| Formula | Symmetry | Method | Result |
|---|---|---|---|
| KNa2CeI6 | R3 | HSE06 | calculated least direct gap 4.33 eV |
| Y4ScAu5 | P4/mmm | r²SCAN | shear modulus 35.7 GPa; Young's modulus 95.4 GPa; Poisson ratio 0.34; density 10.3 g/cm³; hydrostatic bulk modulus 98.4 GPa; universal anisotropy index 0.01 |
| IrRhNiCo | R3m, no. 160 | r²SCAN | electrons per atom (filled shells, Ir 5d) 7.9; band centre from the Fermi level (filled shells, Ir 5d) -3.86 eV |
| Ag3PtMg4 | P4/mmm, no. 123 | r²SCAN | bulk modulus 83 GPa |
| ThCsSe2Cl | P21/m, no. 11 | r²SCAN+rVV10 | electron mass (along b) 0.56 m_e; electron mass (along c) 0.91 m_e |
| EuCu4As2 | R-3m | r²SCAN | net magnetic moment 0.98 μB/atom |
| CaCo4Te4O12Cl2 | C2/c, no. 15 | r²SCAN+U+rVV10 | hole mass (along [101]) 4.5 m_e; hole mass (along b) 5.5 m_e |
| PtRhO4 | I41md | r²SCAN | states at Fermi level with spin-orbit coupling 0.37 per eV per atom; cohesive energy with spin-orbit coupling 4.43 eV/atom |